| compound | symmetry | system | functional | remark | result |
|---|---|---|---|---|---|
| cubic CsHgCl3 | Pm-3m | - | r2SCAN+rVV10 | - | magnetic moment per atom 0.00 μB per atom |
| Na3AuO3 | P42/mnm | - | HSE06 | - | theoretical minimum vertical gap between the valence and conduction bands 3.72 eV; theoretical E_gap with SO coupling 3.64 eV |
| ordered Zn2Ga0.5Al2.5Se6 | P1 | - | r2SCAN+rVV10 | - | average volume per atom 24.5 A^3/atom |
| ordered In0.5Ga0.5PO4 | C2/m | - | r²SCAN | - | ΔHf -2.27 eV atom⁻¹ |
| GeNCl(01-18) slab | R3m | - | r2SCAN+rVV10 | may be polar | E_surf 0.89 J/m² |
| RhTi3Te5 | P63mc | - | r2SCAN+rVV10 | - | ΔHf -0.69 eV atom⁻¹ |
| InAl3Sb4 | I-42m | - | r²SCAN | - | magnetic moment per atom 0.00 μB per atom |
| GaAl2N3 | Cc | - | r²SCAN | - | ρ 4.28 g cm⁻³; signed distance to the hull of all other phases (positive above) 3 meV per atom; E_coh 5.37 eV atom⁻¹ |
| Ga2Al2C(01-15) slab | R-3m | - | RPBE | - | adsorption energy of atomic oxygen at the GGA-RPBE level -0.90 eV |
| Hf4TiC4N | C2/m | - | r²SCAN | - | ρ 11.50 g cm⁻³; signed distance to the hull of all other phases (positive above) 28 meV per atom; E_coh 7.79 eV atom⁻¹; N(EF) 0.15 per eV per atom |
| Sc8InSe6S6 | Pm | - | r²SCAN | - | elongation of the Wulff shape 1.11; flatness of the crystal's equilibrium form 5.72; largest {hkl} Wulff area fraction 74 %; Wulff-averaged surface energy 0.18 J/m²; energy of formation of a 5 nm nanocrystal -1.894 eV atom⁻¹; particle sphericity from the Wulff construction 0.54 |
| NiWN2(11-24) slab | P63/mmc | - | r²SCAN | - | work function φ 4.56 eV |
| Li7AlNb2O10 | P1 | - | r²SCAN | - | shear modulus 69 GPa; E-modulus 173 GPa |
| KBaMg3As3 | P4/nmm | - | r2SCAN+rVV10 | - | ρ 3.82 g cm⁻³; signed distance to the hull of all other phases (positive above) 27 meV per atom; E_coh 3.24 eV atom⁻¹ |
| In2TeS2 | I41md | start: r²SCAN | GW (G₀W₀@r2SCAN) | - | theoretical band gap 3.08 eV |
| Ba31ScO31N | P4mm | - | r2SCAN0 | - | magnetic moment per atom 0.00 μB per atom |
| Fe3Co2Ge3 | P63/mcm | - | r²SCAN | the magnetic order is undecided | magnetic moment per atom 0.97 μB per atom |
| Ca12Ti11H2O33 | P1 | - | r2SCAN+U | - | ρ 3.77 g cm⁻³; signed distance to the hull of all other phases (positive above) 36 meV per atom |
| ZnAl3GeN5 | P1 | - | r²SCAN | - | shear modulus 119 GPa; E-modulus 297 GPa |
| KPb2BiSe2S2 | C2/m | - | r2SCAN+rVV10 | - | ρ 6.51 g cm⁻³; signed distance to the hull of all other phases (positive above) 17 meV per atom; E_coh 3.45 eV atom⁻¹ |
| Sc18GeTe28 | R3 | - | r2SCAN+rVV10 | - | elongation of the Wulff shape 1 |
| RhTe(10-10) slab | P63/mmc | - | r²SCAN | - | work function φ 4.74 eV |
| CaTi2O5 | Pbam | Al(Ti) | the study of a defect (r2SCAN, against HSE06's band edges) | - | dopant formation energy at mid-gap 0.67 eV |
| Al3SbBr6 | P63 | - | HSE06 | - | theoretical minimum vertical gap between the valence and conduction bands 3.31 eV |